Computed values

Ge₅HfN₈ in R3̄m, #166
functional: GLLB-SC
directional harmonic mean hole mass ⟨1/mh*⟩⁻¹: 0.479 m_e

CaMgCd2O4 in Cmmm
functional: v2-sregTM
remark: doubtful
directional harmonic mean hole mass ⟨1/mh*⟩⁻¹: 0.728 m_e

Sr₂Hf₃O₈ in C2/m, #12
functional: DFT-r2SCAN
directional harmonic mean hole mass ⟨1/mh*⟩⁻¹: 2.608 m_e

CaAl₂P₂ in R3̄m, #166
functional: optB88-vdW
remark: doubtful: the gap is so narrow that the bands may be inverted
directional harmonic mean hole mass ⟨1/mh*⟩⁻¹: 0.224 m_e

Sb₂OSTe in C2/m, #12
functional: BEEF-vdW
directional harmonic mean hole mass ⟨1/mh*⟩⁻¹: 0.450 m_e

SnHfO₃ in P2₁/m, #11
functional: TPSS
directional harmonic mean hole mass ⟨1/mh*⟩⁻¹: 1.098 m_e

MgP₂ in Pna2₁, #33
functional: DFT-PBEsol
directional harmonic mean hole mass ⟨1/mh*⟩⁻¹: 0.788 m_e
shear modulus (VRH average): 21.40 GPa
E_VRH: 56.95 GPa
ν_VRH: 0.331
vL (polycrystal): 6.371 km/s

Na₂PdPtP₂S₈ in Fmmm, #69
functional: optB88-vdW
directional harmonic mean hole mass ⟨1/mh*⟩⁻¹: 1.579 m_e
mixing energy relative to NaPdPS₄ and NaPtPS₄ in the I4/mcm structure: -0.153 meV atom⁻¹

Fr₂Cs₆Te₃Se in Fmm2, #42
functional: DFT-PBEsol
remark: doubtful
directional harmonic mean hole mass ⟨1/mh*⟩⁻¹: 1.631 m_e

InAl2P2As in P3m1
functional: DFT-r2SCAN
directional harmonic mean hole mass ⟨1/mh*⟩⁻¹: 0.288 m_e

CsKTa₂O₆ in Fm3̄m, #225
functional: DFT-r2SCAN
remark: doubtful
directional harmonic mean hole mass ⟨1/mh*⟩⁻¹: 1.456 m_e

Mg₃Zn₃SnO₈ in C2/m, #12
functional: DFT-PBEsol
remark: doubtful
directional harmonic mean hole mass ⟨1/mh*⟩⁻¹: 0.795 m_e

MgLaAgP₂ in P3m1, #156
functional: WC
directional harmonic mean hole mass ⟨1/mh*⟩⁻¹: 0.357 m_e

Rb₂LaBiS₄ in P2/m, #10
functional: DFT-r2SCAN
directional harmonic mean hole mass ⟨1/mh*⟩⁻¹: 0.721 m_e
maximum zone-centre vibrational frequency of the computational cell: 257.4 cm^-1

NaCuHgSiSSe₃ in P1, #1
functional: DFT-PBEsol
remark: doubtful
directional harmonic mean hole mass ⟨1/mh*⟩⁻¹: 1.189 m_e

Na₂TaSBr₅ in I4mm, #107
functional: DFT-r2SCAN
remark: doubtful
directional harmonic mean hole mass ⟨1/mh*⟩⁻¹: 1.474 m_e